Simulation summary

1. Ba2CaMg (P4/mmm): DFT-r2SCAN G-modulus 7.2 GPa, Young's modulus E 18.4 GPa, Poisson ratio 0.27, mass per unit volume 2.91 g/cm3, hydrostatic bulk modulus 13.4 GPa, AU 5.4